clean (111) facet of Cu2O, ordered monolayer of the sulfonic acid C4H10O3S (R-SO3H → RSO3* + H*, R = butyl, H* on a surface anion) by r2SCAN+rVV10 on rev-vdW-DF2 geometries (remark: not checked against measurements; a non-stoichiometric surface may be more stable; a small difference, which magnifies errors; at one density or more, not every molecule is bonded to the surface; at one density or more, protons moved, so the layer isn't quite the equation's product; at one density or more, includes a rearrangement of the surface) -> incremental reaction energy per added molecule (3.23 → 4.84 nm⁻², negative if exothermic) -1.0 eV
methyl-functionalized amorphous SiO2 (model of SiOCH) with 2.8 Si-CH3/nm² and 1.4 OH/nm², inhibitor layer of phenol (bound by phenol → C6H5O* + H*, opening a bond of the surface), A = 1.45 nm² per cell by r2SCAN+rVV10 (remark: this method missed its lab check on layers' densities and losses; one patch of a glass that a learned potential made; the slab may have a lower form; this layer may not form) -> incremental reaction energy per molecule from 0 to 0.7 molecules per nm² -0.91 eV, incremental reaction energy per molecule from 0.7 to 1.4 molecules per nm² -0.72 eV, incremental reaction energy per molecule from 1.4 to 2.1 molecules per nm² -1.12 eV, incremental reaction energy per molecule from 2.1 to 2.8 molecules per nm² -0.47 eV, incremental reaction energy per molecule from 2.8 to 3.4 molecules per nm² -0.77 eV
bare Ir(111), ordered monolayer of the thiol C18H38S (R-SH → RS* + ½ H2, R = octadecyl) by r2SCAN+rVV10 on rev-vdW-DF2 geometries (remark: not checked against measurements; a thicker slab probably binds a little more strongly; a small difference, which magnifies errors) -> incremental reaction energy per added molecule (3.93 → 4.49 nm⁻², negative if exothermic) -3.0 eV, incremental reaction energy per added molecule (4.49 → 5.24 nm⁻², negative if exothermic) -1.0 eV
bare (100) face of TiN, inhibitor layer of 1-hexyne (bound by BuCCH → C6H9* + ½ H2), A = 1.78 nm² per cell by optB88-vdW//r2SCAN+rVV10 (remark: r2SCAN+rVV10 missed its lab check on layers' densities and losses; its electronic state is in doubt) -> incremental reaction energy per molecule from 0 to 0.6 molecules per nm² -0.74 eV, incremental reaction energy per molecule from 0.6 to 1.1 molecules per nm² -0.89 eV, incremental reaction energy per molecule from 1.1 to 1.7 molecules per nm² -0.90 eV, incremental reaction energy per molecule from 1.7 to 2.2 molecules per nm² -1.01 eV, incremental reaction energy per molecule from 2.2 to 3.4 molecules per nm² -0.98 eV, incremental reaction energy per molecule from 3.4 to 3.9 molecules per nm² -0.50 eV
bare rutile TiO2(110), ordered monolayer of the thiol C18H38S (R-SH → RS* + H*, R = octadecyl, H* on a surface anion) by rev-vdW-DF2 (remark: not checked against measurements; sensitive to the slab's thickness; a small difference, which magnifies errors; at one density or more, not every molecule is bonded to the surface; at one density or more, protons moved, so the layer isn't quite the equation's product) -> incremental reaction energy per added molecule (3.49 → 5.23 nm⁻², negative if exothermic) -1.6 eV
bare Rh(111), ordered monolayer of the thiol C18H38S (R-SH → RS* + ½ H2, R = octadecyl) by optB88-vdW on rev-vdW-DF2 geometries (remark: not checked against measurements; a small difference, which magnifies errors) -> incremental reaction energy per added molecule (4.02 → 4.60 nm⁻², negative if exothermic) -3.3 eV, incremental reaction energy per added molecule (4.60 → 5.36 nm⁻², negative if exothermic) -2.6 eV
clean W(110) surface, inhibitor layer of phenylphosphonic acid (bound by PhPO3H2 → PC6H6O3* + ½ H2), A = 1.48 nm² per cell by rev-vdW-DF2//r2SCAN+rVV10 (remark: r2SCAN+rVV10 missed its lab check on layers' densities and losses) -> incremental reaction energy per molecule from 0 to 0.7 molecules per nm² -4.81 eV, incremental reaction energy per molecule from 0.7 to 1.3 molecules per nm² -4.92 eV, incremental reaction energy per molecule from 1.3 to 2 molecules per nm² -4.45 eV, incremental reaction energy per molecule from 2 to 2.7 molecules per nm² -1.41 eV
bare rutile SnO2(110), ordered monolayer of the thiol C18H38S (R-SH → RS* + H*, R = octadecyl, H* on a surface anion) by optB88-vdW on rev-vdW-DF2 geometries (remark: not checked against measurements; sensitive to the slab's thickness; a small difference, which magnifies errors; at one density or more, the slab's gap closes, so charge may pass between its sides) -> incremental reaction energy per added molecule (3.11 → 4.66 nm⁻², negative if exothermic) -2.2 eV
a-Al2O3 slab with 7.2 surface OH per nm², inhibitor layer of benzenethiol (bound by PhSH + OH* → C6H5S* + H2O), A = 1.11 nm² per cell by rev-vdW-DF2//r2SCAN+rVV10 (remark: r2SCAN+rVV10 missed its lab check on layers' densities and losses; one patch of a glass that a learned potential made; the slab has a lower form) -> incremental reaction energy per molecule from 0 to 0.9 molecules per nm² -0.18 eV, incremental reaction energy per molecule from 0.9 to 1.8 molecules per nm² -0.05 eV
disordered RuO2/Ru(0001) with 3.8 OH nm⁻², a stand-in for ruthenium's native oxide, inhibitor layer of aniline (bound by aniline + OH* → C6H6N* + H2O), A = 1.57 nm² per cell by rev-vdW-DF2//r2SCAN+rVV10 (remark: r2SCAN+rVV10 missed its lab check on layers' densities and losses; its electronic state is in doubt; one patch of a glass that a learned potential made; sensitive to the site) -> incremental reaction energy per molecule from 0 to 0.6 molecules per nm² -0.76 eV, incremental reaction energy per molecule from 0.6 to 1.3 molecules per nm² -0.78 eV, incremental reaction energy per molecule from 1.3 to 1.9 molecules per nm² -0.72 eV, incremental reaction energy per molecule from 1.9 to 2.5 molecules per nm² -0.41 eV, incremental reaction energy per molecule from 2.5 to 3.2 molecules per nm² -0.62 eV, incremental reaction energy per molecule from 3.2 to 3.8 molecules per nm² -0.36 eV
a-HfO2 slab with 6.7 surface OH per nm², inhibitor layer of benzotriazole (bound by benzotriazole + OH* → C6H4N3* + H2O), A = 1.19 nm² per cell by r2SCAN+rVV10 (remark: this method missed its lab check on layers' densities and losses; one patch of a glass that a learned potential made) -> incremental reaction energy per molecule from 0 to 0.8 molecules per nm² -0.50 eV, incremental reaction energy per molecule from 0.8 to 1.7 molecules per nm² -0.34 eV, incremental reaction energy per molecule from 1.7 to 2.5 molecules per nm² -0.66 eV, incremental reaction energy per molecule from 2.5 to 3.3 molecules per nm² -0.30 eV, incremental reaction energy per molecule from 3.3 to 4.2 molecules per nm² -0.11 eV, incremental reaction energy per molecule from 4.2 to 5 molecules per nm² 0.89 eV
hydroxylated m-ZrO2(-111) surface (4.5 bridging OH/nm²), inhibitor layer of bis(dimethylamino)dimethylsilane (bound by SiMe2(NMe2)2 + H* → SiC4H12N* + C2H7N), A = 1.33 nm² per cell by r2SCAN+rVV10 (remark: this method missed its lab check on layers' densities and losses) -> incremental reaction energy per molecule from 0 to 0.8 molecules per nm² -1.61 eV, incremental reaction energy per molecule from 0.8 to 1.5 molecules per nm² -1.70 eV, incremental reaction energy per molecule from 1.5 to 2.3 molecules per nm² -1.55 eV, incremental reaction energy per molecule from 2.3 to 3 molecules per nm² 0.50 eV